{"formula": "K4Pt3Bi2", "sg": "P-62m", "xc": "r2SCAN meta-GGA", "E_form [eV per atom]": -0.25}
{"formula": "Nd2AgHg3", "sg": "Fmmm", "xc": "r2SCAN meta-GGA", "remark": "4f levels left out", "calculated VBM–CBM gap [eV]": 0.00}
{"formula": "TiVW2", "sg": "Fm-3m", "xc": "r2SCAN meta-GGA", "largest local moment [μ_B]": 1.10, "saturation magnetic polarisation Js [T]": 0.00, "abs((N_↑ − N_↓)/(N_↑ + N_↓)) at EF [%]": 0.00, "energy of the lowest non-ferromagnetic order relative to the ferromagnetic state [meV per magnetic atom]": -13.9}
{"formula": "Ba4Ti11O26", "sg": "P1", "case": "(110) surface", "xc": "band alignment in G0W0 (on r²SCAN's bands)", "remark": "a learned potential puts a cut that couldn't be used 0.21 J/m² lower", "G0W0 ionization potential of the most stable surface [eV]": 7.90, "electron affinity χ at the G_0W_0 level [eV]": 3.40}
{"formula": "Cu2MgSiTe3S", "sg": "Cm", "case": "(001) surface", "xc": "r²SCAN+rVV10", "remark": "may be polar", "surface formation energy [J/m^2]": 0.78}
{"formula": "ZnMnO2", "sg": "R-3m", "xc": "r²SCAN+U", "incompressibility [GPa]": 176}
{"formula": "orthorhombic MnCoSi", "sg": "Pnma", "xc": "r2SCAN meta-GGA", "net magnetic moment μ [Bohr magnetons per atom]": 1.32}
{"formula": "InSb2Se3S3", "sg": "P-3m1", "case": "(11-21) surface", "xc": "r²SCAN+rVV10", "surface formation energy [J/m^2]": 0.40}
{"formula": "Zn5Ni24FeO30", "sg": "C2/m", "xc": "r²SCAN+U", "E_form [eV per atom]": -1.30}
{"formula": "Zr2SnN4", "sg": "Fd-3m", "case": "(311) surface", "xc": "r²SCAN+rVV10", "surface formation energy [J/m^2]": 1.91}
{"formula": "NdBi15SbOSe10", "sg": "Pm", "xc": "r²SCAN+rVV10", "E_form [eV per atom]": -0.48}
{"formula": "ZrSe2", "sg": "Fd-3m", "case": "(311) surface", "xc": "r2SCAN meta-GGA", "surface formation energy [J/m^2]": 0.65}
{"formula": "Nb6O", "sg": "C2/m", "xc": "r2SCAN meta-GGA", "E_form [eV per atom]": -0.62}
{"formula": "Li10Mg3Zn7N10", "sg": "P-4m2", "case": "(102) surface", "xc": "r2SCAN meta-GGA", "remark": "may be polar", "surface formation energy [J/m^2]": 1.25}
{"formula": "Ag2CdSiS4", "sg": "I-42m", "xc": "r2SCAN meta-GGA", "volume per atom [Å³ per atom]": 22.3}
{"formula": "Ti3Au3C2", "sg": "P6_3/mmc", "case": "(0001) surface", "xc": "the study of adsorption in HSE06+D4 (starting from r²SCAN's structures)", "remark": "on one of two sides that nearly tie", "adsorption energy ΔE_O calculated with HSE06+D4 [eV]": 2.91}